Within DFT (r2SCAN), an O atom (bonded to 3 In and 1 Zn; 2.68 Å from the defect) at interstitial H (charge -1; as H on metal; nearest metals In at 1.9 Å, In at 2.0 Å, Zn at 3.1 Å, Zn at 3.2 Å and In at 3.3 Å) in amorphous In-Ga-Zn oxide (In:Ga:Zn = 2:1:2) (remark: not checked against measurements; a learned potential made the glass; the structure isn't a minimum in HSE06; usually not the lowest form at this charge; without the cell's charged background, about 0.2 eV higher per unit of positive charge; with the core hole its sign may differ) is found to have an initial-state O 1s binding-energy shift (relative to its element's mean in the defect-free film) of -0.11 eV and an initial-state O 1s binding-energy shift (relative to the same atom without the defect) of -0.03 eV. Within CCSD(T)//ωB97X-D3(BJ), O⁺ fragment ion production via e⁻ + MoO2Cl2 → MoOCl2 + O⁺ + 2e⁻ in the gas phase (remark: not checked against measurements; a large triples correction) is found to have a thermochemical threshold energy at 0 K of 19.67 eV. Within PBEsol ΔSCF on HSE06 geometries, an N atom (bonded to 1 Al at 1.86 Å and 3 Ga at 1.96 to 1.99 Å; 2.4 Å from the defect's centre; 4.1 Å into the Al0.25Ga0.75N from the interface at the N face (000-1) of GaN) at interstitial H (charge -1; 5.4 Å into the Al0.25Ga0.75N from the interface at the N face (000-1) of GaN) in a stack of pseudomorphic Al0.25Ga0.75N layer on a GaN(0001) substrate (remark: atoms' shifts narrowly missed their lab check; one small model of the interface; the alloy is an ordered stand-in) is found to have a core-level N 1s binding-energy shift (relative to the same atom without the defect) of -0.57 eV, an initial-state part of the N 1s shift (relative to the same atom without the defect) of -0.52 eV and a final-state (screening) part of the N 1s shift (relative to the same atom without the defect) of -0.05 eV. Within transition-state theory on ωB97M-V//PBE0-D3(BJ), the gas-phase reaction Rh(MeCp)(CO)2 + H2 → RhH(CO)2 + MeCpH (remark: not checked against measurements; the saddle lies below the separated products; oxidative addition wasn't searched) is found to have a log10 of the rate per molecule in s⁻¹ under 100 Pa of the co-reactant (200 °C) of -12.8, a log10 of the rate per molecule in s⁻¹ under 100 Pa of the co-reactant (300 °C) of -9.9 and a log10 of the rate per molecule in s⁻¹ under 100 Pa of the co-reactant (400 °C) of -7.8. An In atom (bonded to 4 O at 2.02 to 2.13 Å) in a-InGaO (In:Ga = 1:2) (quenched, defect-free, sample ID 1) was studied in r2SCAN with semicore states (remark: such values missed their lab check, which had only other elements; a learned potential made the glass; the sign means little, as η is near 1), where its quadrupole coupling C_Q of ¹¹⁵In equals 297 MHz. Within r2SCAN+rVV10, methoxo(methyl)bis(methylcyclopentadienyl)hafnium adsorbed on amorphous Ta2O5 surface bearing 4.7 OH groups per nm² (supercell area of 1.27 nm²) (remark: one patch of a glass that a learned potential made; the adsorbed molecule has a nearly broken bond; the slab has a lower form) is found to have a change in the cell's dipole moment on adsorption (positive if its positive end points outward) of 0.12 e Å, a zero-point correction to the adsorption energy of 0.16 eV and a harmonic entropy of adsorption (250 °C, 1 bar) of -266 J/(mol K). The reaction O-Sn(NMe2)3* + H2O + H2O → O-Sn(NMe2)2(OH)* + HNMe2 + H2O (co-reactant's ligand exchange; following O-H* + Sn(NMe2)4 → O-Sn(NMe2)3* + HNMe2; the grafted Sn is bonded to one O of the surface) on hydroxylated α-cristobalite SiO2(101) with 4.9 single silanols per nm² (surface supercell of 1.63 nm²) was studied in r2SCAN+rVV10, where its lower bound on the transition state's imaginary frequency equals 654 cm-1. Within RPBE//r2SCAN+rVV10, the reaction HCl(g) → HCl(surface, split or whole) on initially bare Si0.5Ge0.5(100), with buckled dimers (p(2×2)), after adsorbing 4.9 HCl per nm² (cell area 1.23 nm²) (remark: r2SCAN+rVV10 missed its lab check on metals; a rebuilt layer, which a real surface needn't reach; one random arrangement of the alloy) is found to have a mean reaction energy (from zero up to this coverage) of -1.38 eV and a mean reaction energy (from 3.3 per nm² up to this coverage) of -0.43 eV. A Cl atom (bonded to Ta, and to Mo of the surface; one of 2 alike) of intact adsorbed TaCl5 on bare Mo(110) slab (adsorbed at an areal density of 0.89/nm²) was studied in r2SCAN on r2SCAN+rVV10 geometries (remark: at best metastable, as a reacted form is lower), where its Bader charge of Cl (ground state) equals -0.61 e, its Bader charge of Cl (with the core hole, counting its charge) equals -0.06 e and its adsorbate's gain of Bader electrons with the core hole (which overstates the charge transfer) equals 0.68. Si(GeH3)2(OH)–GeH3 + H2O (aqueous Si–Ge cleavage, SiGe cluster model) (extra explicit H2O: 3, medium: pure water, mechanism: associative) was studied in ωB97M-V/SMD//B3LYP-D4 (remark: this method missed its lab check; a lower path may exist; ωB97M-V's barriers for Ge and SiGe are far above those from measured etch rates), where its gas-phase electronic part of the Gibbs energy barrier at 25 °C equals 74.9 kJ/mol, its continuum solvation part of the Gibbs energy barrier at 25 °C equals -22.8 kJ/mol, its zero-point part of the Gibbs energy barrier at 25 °C equals -4.7 kJ/mol, its thermal enthalpy part of the Gibbs energy barrier at 25 °C equals -1.5 kJ/mol and its entropic (-TΔS) part of the Gibbs energy barrier at 25 °C equals 48.2 kJ/mol. Sb replacing P at the coherent twin interface with (111) twin plane in indium monophosphide (InP) [F-43m] (rotation twin, charge state 0, relative to the same site in the bulk) was studied in HSE06 on r2SCAN geometries (VASP) (remark: not checked against measurements), where its site energy (1.3 Å from the fault's middle towards the cation face, in hexagonal stacking) equals -0.002 eV and its site energy (2.1 Å from the fault's middle towards the anion face, in cubic stacking) equals -0.001 eV. Within LAK on r2SCAN geometries, an O atom (bonded to 1 In and 2 Zn; to 1 In and 3 Zn without the defect; 1.72 Å from the defect) at interstitial H (charge -1; as a hydroxyl; nearest metals Zn at 2.4 Å, Zn at 2.4 Å, Zn at 2.5 Å, In at 2.8 Å and In at 2.9 Å) in amorphous indium gallium zinc oxide with an atomic ratio of In:Ga:Zn = 3:1:2 (remark: such values missed their lab check; a learned potential made the glass; metals trap two of the electrons, and in HSE06 such forms are almost never as stable as charge +1) is found to have a quadrupole coupling C_Q of ¹⁷O of 3.22 MHz. the W adatom on Si-terminated W5Si3-type W5Si3(100) (bulk-truncated surface, most stable termination) was studied in RPBE (remark: the same calculation in r2SCAN missed its lab check on pure metals' adatoms; may include the magnetism of the slab's underside; uses lower magnetic states in which it wasn't relaxed), where its migration barrier (along [001]) equals 1.53 eV and its activation energy of diffusion, formation plus migration (along [001], stoichiometric crystal at 300 °C) equals 2.14 eV. Within harmonic transition-state theory on RPBE//rev-vdW-DF2, the reaction Ru(C6H6)(chd)* → Ru(chd)* + C6H6* on Ru(0001) precovered with 10.1 H per nm² (1.59 nm² cell, chd: 1,3-cyclohexadiene) (remark: the search may have missed a lower arrangement of the layer; the path may rise further; any barrier to entering the layer is left out; only an estimate, as no saddle converged; may be too fast, as any rise to the separated fragments isn't counted) is found to have a log10 of the reaction probability per collision from the gas (300 °C, if the layer doesn't block it) of -19.2. The metal atom (of those within 4 Å) whose 1s level changes most at an O vacancy (charge +2) in amorphous indium gallium zinc oxide with an atomic ratio of In:Ga:Zn = 5:1:6 was studied in HSE06 ΔSCF on r2SCAN geometries (remark: not checked against measurements; a learned potential made the glass; some sites include a lasting rearrangement of the glass), where its scatter (1σ) of the core-level Zn 2p binding-energy shift (over 8 sites where that is Zn) equals 0.41 eV. Within r2SCAN+rVV10, Sc-doped wurtzite AlN with Sc on 25% of cation sites ((0001) film, +1% biaxial strain, one Al36Sc12N48 SQS, lowest-barrier unconstrained switching path found, 48 f.u.) is found to have a volume per cation site (at the transition state) of 22.71 Å³, a c/a ratio (at the transition state) of 1.524 and a computed band gap (at the transition state) of 3.17 eV. Within RPBE + transition-state theory with a kT/h prefactor, a regular Ga-O bond near the interface of amorphous Al2O3 on β-Ga2O3(-201) (1.8 Å into the β-Ga2O3 from interface 1, total charge 0, reaction: Ga-O + H2 → Ga-H + H-O) (remark: one path at one site in one model; an end point may not be fully relaxed; the reactants have a lower arrangement; not checked against measurements) is found to have a log10 of the zero-point-corrected forward rate per second (at 125 °C) of -1.5 and a log10 of the zero-point-corrected forward rate per second (at 400 °C) of 4.6. Within RPBE//r2SCAN+rVV10, the reaction Al(CH3COO)3* + 3 H* (on O) → Al vacancy holding 3 H + Al(CH3COO)3(g) at a top Al atom (originally bonded to 3 O) on clean α-Al2O3(0001) surface (cell area 1.37 nm²) (remark: not checked against measurements; a state may be metastable) is found to have a desorption energy of the etch product of 3.81 eV. the dissociation of adsorbed SiH3 into adsorbed SiH2 and H on the Co/Si-terminated CoSi(100) surface was studied in rev-vdW-DF2, where its Si-H distance in the transition state (breaking bond) equals 2.28 Å, its magnitude of the transition state's imaginary frequency (rigid slab) equals 234 cm-1, its net Bader charge on the adsorbate in the transition state equals -0.02 e and its zero-point correction to the forward barrier equals -0.09 eV. SO2 adsorbed on a bare RuAl(110) slab (molecular adsorption, coverage 1.00 nm⁻²) was studied in r2SCAN+rVV10, where its shortest bond from adsorbate S to surface Ru equals 2.24 Å, its shortest bond from adsorbate O to surface Al equals 1.88 Å and its largest change in S-O bond length on adsorption equals 0.137 Å. Magnéli phase Ti6O11 [P-1] was studied in optB88-vdW//rev-vdW-DF2 (remark: not checked against measurements; has imaginary modes; its phonons are doubtful; open d shells are described poorly without a U), where its harmonic free energy of formation at 200 °C (from solid Ti and O2 gas at 1 bar) equals -2.981 eV/atom, its harmonic free energy of formation at 300 °C (from solid Ti and O2 gas at 1 bar) equals -2.921 eV/atom and its harmonic free energy of formation at 400 °C (from solid Ti and O2 gas at 1 bar) equals -2.863 eV/atom. the gas-phase ion-pair formation e⁻ + B(iPr)Cl2 → B(iPr)Cl⁺ + Cl⁻ + e⁻ was studied in B2GP-PLYP-D3(BJ)//ωB97X-D3(BJ) (remark: not checked against measurements), where its thermochemical threshold energy at 0 K equals 8.06 eV. A C atom (bonded to 3 H and C; one of 2 alike) of intact adsorbed acetylacetone (enol) on bare, unpassivated (-111) surface of the monoclinic polymorph of ZrO2 (adsorbed at an areal density of 0.75/nm²) was studied in r2SCAN on r2SCAN+rVV10 geometries (remark: at best metastable, as a reacted form is lower), where its Bader charge of C (ground state) equals 0.01 e, its Bader charge of C (with the core hole, counting its charge) equals -1.09 e, its adsorbate's gain of Bader electrons with the core hole (which overstates the charge transfer) equals 0.16 and its range of the initial-state C 1s shifts over the like atoms (highest less lowest) equals 0.11 eV. orthorhombic antipolar ZrO2 (space group No. 61, Pbca) containing gadolinium on 6.25% of its cation sites and charge-balancing oxygen vacancies on 1.56% of its O sites (εxx = εyy = +3% referred to the polar phase's (111) plane, this phase's own lowest-energy orientation, one SQS realization, Zr30Gd2O63) was studied in r2SCAN+rVV10, where its volume per cation site equals 35.27 Å³ and its mean in-plane stress (positive if tensile) equals 8.6 GPa. Within TASK, an O vacancy near the interface of SiO2 on the polar faces of 4H-SiC (3.1 Å into the amorphous SiO2 from interface 1, the Si face, (0001), of 4H-SiC against SiO2, at a site bonded to 2 Si) (remark: one site in one model; one charge is only metastable; the same calculation in HSE06 missed its lab check) is found to have a transition level above valence band of 4H-SiC (+1/0) of -0.58 eV. Within HSE06 on r2SCAN geometries, a Zn atom (bonded to 5 O at 1.90 to 2.19 Å) in amorphous indium gallium zinc oxide with an atomic ratio of In:Ga:Zn = 1:3:6 (quenched, defect-free, sample ID 3) (remark: such values missed their lab check; a learned potential made the glass) is found to have a quadrupole coupling C_Q of ⁶⁷Zn of 26.0 MHz. A C atom (bonded to H, 2 C and Ru; C-C 1.42 to 1.47 Å, C-Ru 2.17 Å) of intact adsorbed Ru(EtCp)2 on bare W(110) (coverage 0.88 per nm²) was studied in r2SCAN ΔSCF on r2SCAN+rVV10 geometries (remark: its lab check passed, but had no case like this; partly dissociated, with a bond stretched by over 18%), where its core-level C 1s binding energy (from the Fermi level, calibrated to one measured line) equals 284.21 eV. Within optB88-vdW//rev-vdW-DF2, the decomposition of surface-bound Ni(CO)3 to surface-bound Ni(CO)2 and CO on silicon-terminated NiSi2(111) (remark: this method puts whole depositions too far uphill) is found to have a reaction energy (each species adsorbed separately) of 0.31 eV. S at the Σ9 (111)/(-1-15) asymmetric [1-10] tilt boundary of an fcc Cu bicrystal (one solute per 1.00 nm² of boundary area) was studied in DFT-PBEsol (remark: only its sign in r2SCAN was checked against measurements), where its Rice-Wang change in the work of separation per solute atom (negative if embrittling) (solute left where the cleavage finds it) equals -1.37 eV. Within r2SCAN with HSE06 band edges, germanium-site cobalt in GeSi3 [P-4m2] (atomically ordered alloy) (remark: less sure for a partly filled d or f shell; this method missed its lab check) is found to have a transition level above valence band (+1/0) of 0.22 eV, a transition level below conduction band (+1/0) of 0.71 eV, a transition level above valence band (0/-1) of 0.66 eV and a transition level below conduction band (0/-1) of 0.26 eV. Within DFT (LDA), monoclinic (P21/c) HfO2 with La on 12.5% of the cation sites and W on 6.25% of the cation sites (stress-free, one quasi-random Hf26La4W2O64 cell) (remark: the monoclinic phase is strongly distorted) is found to have a mean static permittivity (at fixed strain) of 24.7, a lowest principal static permittivity (at fixed strain) of 18.2, a middle principal static permittivity (at fixed strain) of 26.1 and a highest principal static permittivity (at fixed strain) of 29.7. Within HSE06 (partly with r2SCAN force constants) + T-matrix and Boltzmann transport, a vacancy on As's site in zinc-blende InAs [F-43m] (charge +3, no free-carrier scattering) (remark: the same calculation in r2SCAN missed its lab check on dopants that give free carriers; the defect's scattering is probably a little low; a lower structure may have been missed; this charge state may not be the stable one) is found to have a lattice thermal conductivity at 300 K (1e17 defects/cm³) of 27.1 W/(m K), a lattice thermal conductivity at 300 K (1e18 defects/cm³) of 25.7 W/(m K), a lattice thermal conductivity at 300 K (1e19 defects/cm³) of 19.1 W/(m K), a lattice thermal conductivity at 300 K (1e20 defects/cm³) of 9.29 W/(m K) and a lattice thermal conductivity at 300 K (1e21 defects/cm³) of 3.56 W/(m K).